DFT results

When the reaction Ni(CH2CHCH2)(Cp)* → Ni(CH2CHCH2)* + (Cp)* on Ni-terminated δ-Ni2Si(100) (axes b < a < c) precovered with 13.4 Si per nm² (1.05 nm² cell) is calculated with r2SCAN+rVV10//rev-vdW-DF2 (remark: the same calculation in rev-vdW-DF2 missed its lab check on clean surfaces' barriers; the surface itself rearranges; DFT didn't follow the whole path), the Ea from the adsorbed reactant is 0.54 eV. When the reaction cyclo[C(CH3)N(CH3)SiH2N(CH3)]* → SiH2N(C(CH3)(NCH3))(CH3)* on Ni/Si-terminated NiSi(010) (axes b < a < c) is calculated with r2SCAN+rVV10//rev-vdW-DF2 (remark: the same calculation in rev-vdW-DF2 missed its lab check), the Ea from the adsorbed reactant is 0.51 eV. When the reaction COOH* → CO2* + H* on Al-terminated D023-ZrAl3(110) is calculated with rev-vdW-DF2 (remark: this method missed its lab check), the Ea from the adsorbed reactant is 1.23 eV. We ran optB88-vdW//rev-vdW-DF2 on the dissociation of Mo(acac)3* into Mo(acac)2* and acac* on Mo(110) with 9.1 preadsorbed H atoms per nm² (1.75 nm² cell, acac: acetylacetonate) (remark: the same calculation in rev-vdW-DF2 missed its lab check on clean surfaces' barriers) and found that its Ea from the adsorbed reactant is 0.46 eV and its transition-state energy relative to the gas-phase reactant is -4.85 eV. We ran optB88-vdW//rev-vdW-DF2 on the bond-breaking step CH3CH2I* → CH3CHI* + H* on iodine-precovered ruthenium (0001), 4.9 I nm⁻² (surface cell area 1.02 nm²) (remark: the same calculation in rev-vdW-DF2 missed its lab check on clean surfaces' barriers) and found that its Ea from the adsorbed reactant is 1.15 eV and its reverse activation barrier from the separately adsorbed products is 0.72 eV. When the reaction CCCHC(O)CO* → CCCHCO* + CO* on Rh(100) is calculated with optB88-vdW//rev-vdW-DF2 (remark: the same calculation in rev-vdW-DF2 missed its lab check), the Ea from the adsorbed reactant is 0.26 eV. When CH3CCCCH2* → CH3CC* + CH2C* on the Al/Rh-terminated RhAl(110) surface with 15.8 preadsorbed Al atoms/nm² (surface cell area 1.01 nm²) is calculated with RPBE//rev-vdW-DF2 (remark: the surface itself rearranges; only an estimate, as no saddle converged), the Ea from the adsorbed reactant is 1.79 eV and the reverse activation barrier from the separately adsorbed products is 1.11 eV. We ran RPBE//rev-vdW-DF2 on HI(ads) → H(ads) + I(ads) on Al3Ta(110) (Al termination) with 6.5 I nm⁻² preadsorbed (surface cell area 1.4 nm²) (remark: the layer has a lower arrangement that the search missed) and found that its Ea from the adsorbed reactant is 1.27 eV and its transition-state energy relative to the gas-phase reactant is 1.32 eV. We ran r2SCAN+rVV10//rev-vdW-DF2 on cleavage of hydrogen from surface-bound CHNH2, with CHNH and H both staying adsorbed, on NiAl(100) terminated by aluminum (remark: the same calculation in rev-vdW-DF2 missed its lab check) and found that its Ea from the adsorbed reactant is 1.02 eV. We ran RPBE//rev-vdW-DF2 on H2O(a) → OH(a) + H(a) on Ti5Si3(0001)-Si/Ti (remark: the program warned about an electronic state) and found that its Ea from the adsorbed reactant is 0.44 eV and its transition-state energy relative to the gas-phase reactant is -0.08 eV. When SiH3Cl* → SiH3* + Cl*, Co/Si-terminated CoSi(100), 3.2 Me-amd nm⁻² precoverage (1.56 nm² cell, Me-amd: N,N'-dimethylacetamidinate) is calculated with RPBE//rev-vdW-DF2 (remark: the surface itself rearranges; the layer rearranges into a higher form than its reference, and a lower one may exist; it may split as it lands; the layer has a lower arrangement that the search missed; the reactant is unbound in this method, so this means little), the Ea from the adsorbed reactant is 1.01 eV. We ran RPBE//rev-vdW-DF2 on CH3CH2CH2C* dissociation to CH3CH2CHC* + H* over Si-terminated HfSi(210) (lattice constants b < c < a) and found that its Ea from the adsorbed reactant is 0.62 eV. When the reaction IrO(cod)* → IrO* + cod* on Ir(100) (cod: 1,5-cyclooctadiene) is calculated with rev-vdW-DF2 (remark: this method missed its lab check; further bonds break past the saddle), the Ea from the adsorbed reactant is 2.47 eV. When the reaction HfH(cyclo[CCHCHCHCH])Cl* → Hf(cyclo[CCHCHCHCH])Cl* + H* on Hf/N-terminated HfN(100) is calculated with optB88-vdW//rev-vdW-DF2 (remark: the same calculation in rev-vdW-DF2 missed its lab check), the Ea from the adsorbed reactant is 1.08 eV. When the reaction TiCpCl3* → TiCpCl2* + Cl* on Si-terminated C54-TiSi2(111) precovered with 3.7 N(CH3)2 per nm² (surface cell area 1.36 nm²) is calculated with rev-vdW-DF2 (remark: this method missed its lab check on clean surfaces' barriers; the layer rearranges into a higher form than its reference, and a lower one may exist), the Ea from the adsorbed reactant is 1.27 eV and the transition-state energy relative to the gas-phase reactant is 0.64 eV. When surface scission of the Al–N(CH3)2 bond, Al(N(CH3)2)* → Al* + N(CH3)2*, on RuAl(110) with mixed Al/Ru termination is calculated with RPBE//rev-vdW-DF2, the Ea from the adsorbed reactant is 1.43 eV. We ran optB88-vdW//rev-vdW-DF2 on the reaction HCl* → Cl* + H* on Si-terminated PtSi(011) (axes b < a < c) precovered with 6.3 Cl per nm² (surface cell area 1.58 nm²) (remark: the same calculation in rev-vdW-DF2 missed its lab check on clean surfaces' barriers; the surface itself rearranges) and found that its Ea from the adsorbed reactant is 0.71 eV, its transition-state energy relative to the gas-phase reactant is 0.50 eV and its ΔETS relative to the clean surface (gas-phase reference for both) is 0.61 eV. We ran r2SCAN+rVV10//rev-vdW-DF2 on Si2Cl6* → 2 SiCl3* over Si-terminated tetragonal MoSi2(112) bearing 6.5 Cl atoms/nm² (surface cell area 1.24 nm²) (remark: the same calculation in rev-vdW-DF2 missed its lab check on clean surfaces' barriers; the surface itself rearranges; the layer rearranges into a higher form than its reference, and a lower one may exist; may include a further rebuilding of the surface; a lower path, on which other bonds change too, may exist) and found that its Ea from the adsorbed reactant is 3.82 eV and its transition-state energy relative to the gas-phase reactant is 3.29 eV. When Ta(HCl)NCl3* → TaNCl3* + HCl* on the N-terminated ε-TaN(10-11) surface is calculated with optB88-vdW//rev-vdW-DF2 (remark: the same calculation in rev-vdW-DF2 missed its lab check; a reactant or product has no intact minimum), the Ea from the adsorbed reactant is 0.12 eV. When the reaction Ni(CH3C(O)CHC(CH2)O)(acac)* → Ni(acac)* + CH3C(O)CHC(CH2)O* on Al-terminated Ni2Al3(10-11) (acac: acetylacetonate) is calculated with optB88-vdW//rev-vdW-DF2 (remark: the same calculation in rev-vdW-DF2 missed its lab check; the barrier may be far too high, as the path may not begin at the reactant's lowest pose), the Ea from the adsorbed reactant is 0.84 eV. When the reaction ScCp2Cl* → ScCp2* + Cl* on Al/Sc-terminated Al3Sc(111) precovered with 10.3 H per nm² (surface cell area 2.03 nm²) is calculated with optB88-vdW//rev-vdW-DF2 (remark: the same calculation in rev-vdW-DF2 missed its lab check on clean surfaces' barriers), the Ea from the adsorbed reactant is 0.57 eV and the ΔETS relative to the clean surface (gas-phase reference for both) is 0.43 eV. When the cleavage of one Br atom from adsorbed SiBr3 to form SiBr2* and Br* on the Sc/Si termination of ScSi(010) (axes chosen so that c < a < b) is calculated with RPBE//rev-vdW-DF2 (remark: further bonds break past the saddle), the Ea from the adsorbed reactant is 0.03 eV. When the reaction Zr(MeCp)2(CH3)* → Zr(MeCp)(CH3)* + (MeCp)* on Si-terminated ZrSi2(021) (axes c < a < b) is calculated with rev-vdW-DF2 (remark: this method missed its lab check; DFT didn't follow the whole path; further bonds break past the saddle), the Ea from the adsorbed reactant is 0.94 eV. We ran optB88-vdW//rev-vdW-DF2 on CH3CH(CH2)CH3* → CH3C(CH2)CH3* + H* on Al-terminated θ-CuAl2(001) with 8.2 N/nm² preadsorbed (surface cell area 1.46 nm²) (remark: the same calculation in rev-vdW-DF2 missed its lab check on clean surfaces' barriers; the surface itself rearranges; the layer rearranges into a higher form than its reference, and a lower one may exist; the layer has a lower arrangement that the search missed; the search may have missed a lower arrangement of the layer; may include a further rebuilding of the surface) and found that its Ea from the adsorbed reactant is 0.87 eV. When the reaction Mo(CH3C(CH2)(CH3)N)((CH3)3CN)* → Mo((CH3)3CN)* + CH3C(CH2)(CH3)N* on Si-terminated Mo5Si3(110) is calculated with r2SCAN+rVV10//rev-vdW-DF2 (remark: the same calculation in rev-vdW-DF2 missed its lab check), the Ea from the adsorbed reactant is 1.32 eV. We ran r2SCAN+rVV10//rev-vdW-DF2 on the reaction NbF5* → NbF4* + F* on Si-terminated NbSi2(10-12) precovered with 13.7 Si per nm² (1.53 nm² cell) (remark: the same calculation in rev-vdW-DF2 missed its lab check on clean surfaces' barriers; a ligand has nearly left the adsorbed molecule; the layer has a lower arrangement that the search missed) and found that its Ea from the adsorbed reactant is 0.03 eV. When the reaction CoCp(CO)2* → CoCp(CO)* + CO* on Si-terminated CoSi2(111) precovered with 16.1 Si per nm² (surface cell area 1.49 nm²) is calculated with optB88-vdW//rev-vdW-DF2 (remark: the same calculation in rev-vdW-DF2 missed its lab check on clean surfaces' barriers), the Ea from the adsorbed reactant is 0.82 eV, the transition-state energy relative to the gas-phase reactant is -0.14 eV and the ΔETS relative to the clean surface (gas-phase reference for both) is 0.30 eV. We ran optB88-vdW//rev-vdW-DF2 on the reaction Al(CH3)2Cl* → Al(CH3)Cl* + CH3* on Al-terminated γ-TiAl(110) precovered with 8.8 Cl per nm² (surface cell area 1.37 nm²) (remark: the same calculation in rev-vdW-DF2 missed its lab check on clean surfaces' barriers; the surface itself rearranges; the layer rearranges into a lower form than its reference; an adsorbed state may be short-lived; the layer has a lower arrangement that the search missed; the barrier may be far too high, as the path may not begin at the reactant's lowest pose; the saddle has no imaginary mode on a rigid slab; counts from the reactant's rearranged layer; the top may be too high, as its layer is in a higher form than the reactant's; the search may have missed a lower arrangement of the layer; may include a further rebuilding of the surface; the layer is metastable; the saddle is mainly another motion than the bond's breaking) and found that its Ea from the adsorbed reactant is 2.13 eV. When hydrogen transfer to the surface (SiH4* → SiH3* + H*) on Si-terminated Mo3Si(110) with an initial Si adatom density of 8.9 nm⁻² (surface cell area 1.35 nm²) is calculated with rev-vdW-DF2 (remark: this method missed its lab check on clean surfaces' barriers), the Ea from the adsorbed reactant is 0.51 eV, the reverse activation barrier from the separately adsorbed products is 1.37 eV and the transition-state energy relative to the gas-phase reactant is 0.23 eV.